DFT results

Within r²SCAN on HSE06 geometries, the N–Sn complex (N_i–Sn_Hf) in monoclinic HfO2 in No. 14 (charge 0, spin 1/2, about C1 symmetry, nucleus: N with 1 O at 1.32 Å, 1 Sn at 2.09 Å and 2 Hf at 2.25 to 2.41 Å, part of the defect and with the most spin) (remark: the sign means little, as η is near 1) is found to have an e²Qq/h (¹⁴N) of 4.05 MHz. Within r²SCAN on HSE06 geometries, the N–Al complex (N_O–Al_Ge) in alpha-quartz GeO2 in No. 152 (charge 0, spin 1, about C1 symmetry, nucleus: N with 1 Ge at 1.88 Å and 1 Al at 1.97 Å, part of the defect and with the most spin) is found to have an e²Qq/h (¹⁴N) of -4.05 MHz and a net unpaired spin inside the atomic Voronoi polyhedron of 1.799 electrons. The N–N complex (N_O–N_O) in rutile SnO2 (charge +2, spin 1, about C1 symmetry, nucleus: N with 1 N at 1.28 Å and 2 Sn at 2.12 to 2.34 Å, part of the defect and with the most spin) was studied in hybrid DFT (HSE06) (remark: the sign means little, as η is near 1), where its e²Qq/h (¹⁴N) equals 0.70 MHz and its quadrupolar asymmetry parameter η_Q equals 0.92. Within r²SCAN on HSE06 geometries, the vacancy–O complex (v_B–O_N) in h-BN in No. 194 (at the measured lattice, charge -1, spin 1/2, about C2v symmetry, nucleus: N with 3 B at 1.43 to 1.47 Å, 2.47 Å from the atom with the most spin, mean of 2 alike) is found to have an e²Qq/h (¹⁴N) of -0.08 MHz and a net unpaired spin inside the atomic Voronoi polyhedron of 0.021 electrons. Cd incorporated on the Ga sublattice in wurtzite GaN (charge 0, spin 1/2, about Cs symmetry, nucleus: N with 3 Ga at 1.90 to 1.92 Å and 1 Cd at 2.14 Å, 3.56 Å from the atom with the most spin, mean of 2 alike) was studied in r²SCAN on HSE06 geometries, where its e²Qq/h (¹⁴N) equals -0.87 MHz and its net unpaired spin inside the atomic Voronoi polyhedron equals 0.055 electrons. Within r²SCAN on HSE06 geometries, the O–O complex (O_N–O_N) in wurtzite AlN (charge +1, spin 1/2, about Cs symmetry, nucleus: N with 4 Al at 1.88 to 1.89 Å, 1.88 Å from the atom with the most spin) (remark: this charge is never the stable one) is found to have an e²Qq/h (¹⁴N) of -0.39 MHz and a net unpaired spin inside the atomic Voronoi polyhedron of 0.051 electrons. Within r²SCAN on HSE06 geometries, Hg incorporated on the Si sublattice in β-Si3N4 in No. 176 (charge 0, spin 1, about Cs symmetry, nucleus: N with 2 Si at 1.65 to 1.67 Å and 1 Hg at 2.04 Å, 3.45 Å from the atom with the most spin, mean of 2 alike) is found to have an e²Qq/h (¹⁴N) of -2.04 MHz and a net unpaired spin inside the atomic Voronoi polyhedron of 0.094 electrons. Within r²SCAN on HSE06 geometries, the N–F complex (N_O–F_O) in ZrHfO4 in No. 7 (polar orthorhombic phase, Hf and Zr in alternate (001) planes, charge +1, spin 1/2, on the O site with 1 Hf and 2 Zr at a mean 2.11 Å and the O site with 2 Hf and 1 Zr at a mean 2.11 Å, about C1 symmetry, nucleus: N with 2 Hf at 2.11 to 2.17 Å and 1 Zr at 2.22 Å, part of the defect and with the most spin) (remark: this charge is never the stable one) is found to have an e²Qq/h (¹⁴N) of 5.76 MHz and a net unpaired spin inside the atomic Voronoi polyhedron of 0.827 electrons. N on O's site next to Si on Al's site in θ-Al2O3 in C2/m (charge +1, spin 1/2, on the Al site with 4 O at a mean 1.77 Å and the O site with 3 Al at a mean 1.79 Å, about C1 symmetry, nucleus: N with 1 Si at 1.72 Å and 2 Al at 1.86 to 1.97 Å, part of the defect and with the most spin) was studied in r²SCAN on HSE06 geometries, where its e²Qq/h (¹⁴N) equals 4.81 MHz and its net unpaired spin inside the atomic Voronoi polyhedron equals 0.808 electrons. Within r²SCAN on HSE06 geometries, the O–N complex (O_N–N_O) in Si2N2O in No. 36 (charge -1, spin 1/2, about C1 symmetry, nucleus: N with 3 Si at 1.72 to 1.75 Å, 1.75 Å from the atom with the most spin, the higher in isotropic coupling's size of 2 such) (remark: this charge is never the stable one) is found to have an e²Qq/h (¹⁴N) of -2.06 MHz and a net unpaired spin inside the atomic Voronoi polyhedron of 0.063 electrons. The P–N complex (P_Si–N_O) in hafnon (HfSiO4) (charge -1, spin 1/2, about C1 symmetry, nucleus: N with 1 P at 1.56 Å and 2 Hf at 2.10 to 2.20 Å, part of the defect, 4.35 Å from the atom with the most spin) was studied in r²SCAN on HSE06 geometries (remark: this charge is never the stable one), where its e²Qq/h (¹⁴N) equals 1.53 MHz and its net unpaired spin inside the atomic Voronoi polyhedron equals 0.001 electrons.